First-principles data

Crystal, Functional, Remark, Result
Ga0.875Al0.125As/Al0.5625Ga0.4375As0.9375Sb0.0625 on GaAs(001), HSE06+SOC, -, conduction band offset ΔEc (positive if lower in Ga0.875Al0.125As) 0.235 eV; valence band offset ΔEv (positive if lower in Al0.5625Ga0.4375As0.9375Sb0.0625) 0.110 eV; theoretical band gap Eg of Ga0.875Al0.125As 1.44 eV; theoretical band gap Eg of Al0.5625Ga0.4375As0.9375Sb0.0625 1.78 eV
indium phosphide/Hg0.125Zn0.1875Mg0.6875Se on InP(110), HSE06+SOC, this method failed a lab check: barrier for electrons, conduction band offset ΔEc (positive if lower in InP) 0.160 eV
Cd0.8125Zn0.1875Se/Zn0.375Mg0.625S0.1875Se0.8125 on InP(001), HSE06+SOC, -, conduction band offset ΔEc (positive if lower in Cd0.8125Zn0.1875Se) 0.937 eV; valence band offset ΔEv (positive if lower in Zn0.375Mg0.625S0.1875Se0.8125) 0.576 eV; theoretical band gap Eg of Cd0.8125Zn0.1875Se 1.46 eV; theoretical band gap Eg of Zn0.375Mg0.625S0.1875Se0.8125 2.97 eV
In0.1875Al0.25Ga0.5625As0.375P0.625/gallium arsenide on GaAs(001), HSE06+SOC, -, conduction band offset ΔEc (positive if lower in In0.1875Al0.25Ga0.5625As0.375P0.625) -0.283 eV; valence band offset ΔEv (positive if lower in GaAs) -0.384 eV; theoretical band gap Eg of In0.1875Al0.25Ga0.5625As0.375P0.625 1.97 eV; theoretical band gap Eg of GaAs 1.30 eV